| crystal | symmetry | functional | remark | computed E_g [eV] |
|---|---|---|---|---|
| IrTe₆I₃ | R-3c | HSE06 | - | 1.30 |
| Cs2AgBiF6 | Fm-3m | HSE06 | - | 4.31 |
| CdAgLaAs₂ | P3m1 | HSE06 | - | 1.04 |
| Ga₂InTlI₄ | P2/m | HSE06 | - | 1.65 |
| Ho(OH)3 | P63/m | HSE06 | 4f levels left out | 5.51 |
| Pd2Te3 | R-3m | HSE06 | - | 0.00 |
| Ba2Pd3In4Sn | P-4m2 | r2SCAN | - | 0.00 |
| Pt₃Pd₄Ti | Immm | r2SCAN | - | 0.00 |
| AlCrV | P3m1 | r2SCAN | - | 0.00 |
| NpCsSe₂F | P2₁/m | HSE06 | - | 2.16 |
| Rh3B | Imm2 | HSE06 | - | 0.00 |
| Cs2RbPaF8 | I-4m2 | r2SCAN | - | 5.08 |